First-principles data

1. gas-phase dissociation CoCp(C4H6)⁻ (rearranged) → Co(C4H6)⁻ + Cp, ligand: butadiene: ωB97M-V//ωB97X-D3(BJ) (remark: not checked against measurements; the double hybrid and the other functionals disagree; a ground state's spin is unsure; spin-contaminated) 0 K dissociation energy 3.57 eV
2. gas-phase formation of Sn(C2H5)2 and Zn(C2H5)Cl from Sn(C2H5)Cl and Zn(C2H5)2 via ligand exchange: collision-limit rate theory on r²SCAN-D4//ωB97X-D3(BJ) (remark: not checked against measurements; no saddle was found, and the real rate may be far lower) base-10 logarithm of an upper limit to the limiting high-pressure rate constant k_∞ in cm³ molecule⁻¹ s⁻¹ at 100 °C -10.6, base-10 logarithm of an upper limit to the limiting high-pressure rate constant k_∞ in cm³ molecule⁻¹ s⁻¹ at 200 °C -10.5, base-10 logarithm of an upper limit to the limiting high-pressure rate constant k_∞ in cm³ molecule⁻¹ s⁻¹ at 300 °C -10.5, base-10 logarithm of an upper limit to the limiting high-pressure rate constant k_∞ in cm³ molecule⁻¹ s⁻¹ at 400 °C -10.4
3. H diffusion along the Σ3 (110) twist grain boundary in bcc Mo: DFT (r2SCAN) (remark: this method missed its lab check) E(substitutional H) − E(most stable H state there) 2.25 eV, excess energy of H on an interstitial site over the most favorable H configuration there 0.00 eV
4. R3m InGaZnO4 with 11.1% of the Ga atoms replaced by V (1.4×10²¹ cm⁻³), crystalline, separate Ga and Zn layers, periodic dopants (q = 0, site sym. m), undoped r2SCAN cell, w/o SOC: HSE06 on r²SCAN geometries (remark: not checked against measurements; another form is close in energy, and other methods may prefer it) percentage contribution of vanadium to the conduction band minimum (CBM) 0.8 %, exchange splitting of the conduction band minimum (minority minus majority spin) 0.013 eV
5. interstitial H close to the a-SiO2/(-201)-oriented β-Ga2O3 interface, host a-SiO2, depth from interface 2: 1.5 Å, bonded neighbors: 1 O at q = +1, 1 Ga at q = -1: hybrid DFT (HSE06) (remark: one site in one model; the H stays a proton, with its electrons on the stack's own atoms; this method missed its lab check) Fermi contact coupling of 69Ga at the atom carrying the most spin, charge state 0 4589.6 MHz
6. gas-phase dissociation Nb(SiMe3)F4⁻ → Nb(SiMe3)F3⁻ + F: ωB97M-V//ωB97X-D3(BJ) (remark: not checked against measurements) 0 K dissociation energy 5.69 eV
7. hydroxyl-covered monoclinic ZrO2(-111) with a bridging OH density of 4.5 × 10¹⁴ cm⁻², surface Zr atom (bonded to 6 O and H; 1.3 Å below the adsorbate-free surface's top heavy atom) beside intact adsorbed SiH2Cl2, adsorbate coverage of 0.75 per nm²: r²SCAN+rVV10 (remark: at best metastable, as a reacted form is lower; a bond of the surface opens) shortest Zr–O bond 2.03 Å, d_max(Zr–O) 2.31 Å, bond length d(Zr-H) 2.18 Å
8. In-Zn-O in the amorphous phase (In:Zn at. ratio 1:2), In atom (bonded to 5 O; 3.39 Å from the defect) at an O vacancy (charge +2; the missing O was bonded to 1 In and 3 Zn; nearest metals Zn at 1.8 Å, In at 2.5 Å, Zn at 2.5 Å, Zn at 2.6 Å and In at 3.3 Å): DFT (r2SCAN) (remark: such values missed their lab check, which had only other elements; a learned potential made the glass; includes a lasting rearrangement of the glass) ¹¹⁵In quadrupolar coupling constant C_Q 242 MHz, η_Q 0.43
9. alpha-Al2O3 (R-3c), Rh on Al's site, charge -3, spin 1/2, about C1 symmetry, nucleus: Rh with 3 O at 2.05 to 2.12 Å and 1 Al at 2.29 Å, part of the defect and with the most spin: r²SCAN on HSE06 geometries (remark: transition-metal guests' couplings missed their lab check; this charge is never the stable one; the orbital term is left out, and may be large) ¹⁰³Rh isotropic hyperfine parameter a 108 MHz, anisotropic ¹⁰³Rh hyperfine constant b (A∥ = a + 2b) 23.0 MHz
10. InAl3As4 (P-43m), Cu_In, ordered alloy: r²SCAN with HSE06 band edges + a polaron self-interaction correction (remark: less sure for a partly filled d or f shell; this method missed its lab check) (-1/-2) level relative to the valence band maximum 1.22 eV, (-1/-2) level's depth below the conduction band minimum 0.93 eV
11. S-substituted bixbyite Y2O3(111) (1.5 O per nm² replaced by S, starting from the bare surface), 1.94 nm² surface cell: r²SCAN+rVV10 (remark: from a provisional projection) pre-modification mean ICOHP of the back bonds to O that survive, at surface Y that becomes bonded to 1 added S -3.72 eV, final-state average ICOHP of the unbroken back bonds to O of surface Y atoms having 1 added S neighbours -3.85 eV
12. α-cristobalite SiO2(101) with 4.9 F per nm², ligand transfer F* + Zn(acac)2 → acac* + ZnF(acac), which hands acac to a top Si atom (originally bonded to 3 O and 1 F), 1.63 nm² cell: HSE06-D3(BJ)//r²SCAN+rVV10 (remark: not checked against measurements) adsorption energy before reaction (negative if bound) -0.64 eV, net reaction energy including product desorption, relative to the separated reactants 0.94 eV